Calculated properties

Cs2RbKI4 in P2/m
functional: r²SCAN shifted to the HSE06 gap + spin-orbit coupling
direct absorption edge (α = 1 μm⁻¹): 4.67 eV
theoretical absorption onset energy minus bandgap: 0.05 eV
direct absorption edge (α = 10 μm⁻¹): 5.33 eV
α_direct at λ = 589 nm: 0.00 per μm
theoretical maximum power conversion efficiency of a 0.5 μm thick solar cell from direct absorption: 0.0 %

Pb2BaBr6 in P-31m, #162
functional: HSE06
theoretical minimum direct band gap: 4.07 eV
theoretical E_g^SOC: 3.37 eV
theoretical lowest direct energy gap with spin–orbit effects: 3.37 eV

AlCuNiZr in F-43m, #216
functional: r2SCAN
reflectivity at 450 nm: 46 %
reflectivity at 550 nm: 39 %
reflectivity at 633 nm: 45 %
reflectivity at 650 nm: 46 %

In2ZnSe3S in P1, #1
functional: r²SCAN + spin-orbit coupling
valence-band Δ_SO: 0.30 eV
valence-band spin splitting: 0.00 meV
spin-splitting parameter α of the valence band: 0.21 eV Å
SOC-induced conduction-band spin splitting: 0.00 meV
spin-splitting coefficient α for conduction electrons: 0.17 eV Å